DFT results

According to PBE, SnSi2CGe2 (space group Imm2, no. 44) (under uniaxial strain of +2.4% in the [010] direction) has a density of states within about 0.2 eV of the Fermi energy of 0.017 states/eV per atom, a strain energy E_s of 5.535 meV/atom and a uniaxial stress σ (positive in tension) of 3.689 GPa. According to PBE, hcp Mg has a density of states within about 0.2 eV of the Fermi energy of 0.384 states/eV per atom and a ⟨v_F⟩ of 9.973 10⁵ m/s. According to PBE, a two-dimensional crystal of TiSnSe2S2 has a density of states within about 0.2 eV of the Fermi energy of 0.218 states/eV per atom. According to PBEsol, Ag3Al5 intermetallic (space group Amm2, no. 38) has a density of states within about 0.2 eV of the Fermi energy of 0.344 states/eV per atom. According to LDA, WVS2Se2 (space group P3m1, no. 156) has a density of states within about 0.2 eV of the Fermi energy of 0.496 states/eV per atom, a spin polarisation in the vicinity of the Fermi level of -13.90 % and a maximum local spin moment of 0.342 μB. At the PBEsol level, Co6IrNi intermetallic (space group P-6m2, no. 187) shows a density of states within about 0.2 eV of the Fermi energy of 0.985 states/eV per atom, a spin polarisation in the vicinity of the Fermi level of -17.33 % and a maximum local spin moment of 1.577 μB. At the PBEsol level, TiIrO3 (space group R3c) shows a density of states within about 0.2 eV of the Fermi energy of 0.681 states/eV per atom, a spin polarisation in the vicinity of the Fermi level of 53.31 % and a maximum local spin moment of 0.562 μB. At the LDA level, La2Ni2In intermetallic (space group P4/mbm, no. 127) (under +2.25% shear between [100] and [001]) shows a density of states within about 0.2 eV of the Fermi energy of 0.655 states/eV per atom. According to PBEsol, potassium lead phosphide (K4PbP2) (space group R-3m, no. 166) (in the K4HgP2 lattice) has a density of states within about 0.2 eV of the Fermi energy of 0.869 states/eV per atom. At the PW91 level, Ni6SbTe2 (space group I4mm, no. 107) shows a density of states within about 0.2 eV of the Fermi energy of 0.699 states/eV per atom. At the r²SCAN level, Li2CdPb intermetallic (space group Fm-3m, no. 225) shows a density of states within about 0.2 eV of the Fermi energy of 0.325 states/eV per atom, a ⟨v_F⟩ of 10.47 10⁵ m/s, a polycrystalline shear modulus in the Voigt-Reuss-Hill approximation of 17.30 GPa, a Hill-averaged Young's modulus of 44.78 GPa, a C11 of 43.46 GPa and a C12 of 32.62 GPa. At the PBEsol level, yttrium magnesium bismuth antimonide (YMgBiSb) (space group P4/nmm, no. 129) shows a density of states within about 0.2 eV of the Fermi energy of 0.543 states/eV per atom.